Q: What does HSE06 on r2SCAN+rVV10 geometries give for HfO₂, antipolar o-phase (Pbca), Sr on 3.12% of cation sites, 1.56% of O sites vacant for charge compensation and another 3.12% of O sites vacant without compensation (fully relaxed, single Hf₃₁SrO₆₁ SQS) (remark: not checked against measurements)?
A: The highest filled level relative to the polar Pca21 phase's (aligned at the anions) is 0.50 eV and the lowest empty level relative to the polar Pca21 phase's (aligned at the anions) is -0.41 eV.

Task: estimate the HSE06 on r2SCAN+rVV10 geometries result for (Al, Mo):HfO₂, antipolar orthorhombic Pbca, Al/(all cations) = 6.25%, Mo/(all cations) = 3.12% (fully relaxed, single Hf₂₉Al₂MoO₆₄ SQS) (remark: not checked against measurements).
Answer: highest filled level relative to the polar Pca21 phase's (aligned at the anions) -0.10 eV and lowest empty level relative to the polar Pca21 phase's (aligned at the anions) 0.00 eV

Task: estimate the HSE06 on r2SCAN+rVV10 geometries result for (Al, Mo):HfO₂, antipolar orthorhombic Pbca, Al/(all cations) = 12.5%, Mo/(all cations) = 6.25% (fully relaxed, single Hf₂₆Al₄Mo₂O₆₄ SQS) (remark: not checked against measurements).
Answer: highest filled level relative to the polar Pca21 phase's (aligned at the anions) 0.03 eV and lowest empty level relative to the polar Pca21 phase's (aligned at the anions) 0.09 eV

Q: What does HSE06 on r2SCAN+rVV10 geometries give for vacancy-compensated K-doped Hf₀.₅Zr₀.₅O₂ (monoclinic, P21/c) with 6.25% K on cation sites and 4.69% vacancies on O sites (fully relaxed, single Hf₁₅Zr₁₅K₂O₆₁ SQS) (remark: not checked against measurements; a more distorted form of the stress-free polar phase is lower)?
A: The highest filled level relative to the polar Pca21 phase's (aligned at the anions) is -0.04 eV and the lowest empty level relative to the polar Pca21 phase's (aligned at the anions) is 0.09 eV.

Task: estimate the HSE06 on r2SCAN+rVV10 geometries result for antipolar orthorhombic (Pbca) Hf0.75Zr0.25O2 with Sr on 3.12% of the cation sites and compensating vacancies on 1.56% of the O sites (stress-free, one quasi-random Hf23Zr8SrO63 cell) (remark: not checked against measurements).
Answer: highest filled level relative to the polar Pca21 phase's (aligned at the anions) -0.10 eV and lowest empty level relative to the polar Pca21 phase's (aligned at the anions) 0.48 eV

Task: estimate the HSE06 on r2SCAN+rVV10 geometries result for HfO₂:Si,Ce (3.12 and 3.12 cat%, respectively) in the monoclinic P21/c phase (fully relaxed, single Hf₃₀SiCeO₆₄ SQS) (remark: not checked against measurements).
Answer: highest filled level relative to the polar Pca21 phase's (aligned at the anions) 0.01 eV and lowest empty level relative to the polar Pca21 phase's (aligned at the anions) 0.14 eV

Task: estimate the HSE06 on r2SCAN+rVV10 geometries result for non-polar orthorhombic HfO₂ (space group Pbcn) co-doped with 6.25 cat.% Ca and 12.5 cat.% Nb (fully relaxed, single Hf₂₆Nb₄Ca₂O₆₄ SQS) (remark: not checked against measurements).
Answer: highest filled level relative to the polar Pca21 phase's (aligned at the anions) -0.22 eV and lowest empty level relative to the polar Pca21 phase's (aligned at the anions) -0.06 eV

Task: estimate the HSE06 on r2SCAN+rVV10 geometries result for P42/nmc tetragonal Hf₀.₅Zr₀.₅O₂:(Sc,H), Sc on 3.12% of cation sites, H on 1.56% of anion sites (fully relaxed, single Zr₁₆Hf₁₅ScO₆₃H SQS) (remark: not checked against measurements).
Answer: highest filled level relative to the polar Pca21 phase's (aligned at the anions) 0.12 eV and lowest empty level relative to the polar Pca21 phase's (aligned at the anions) 0.08 eV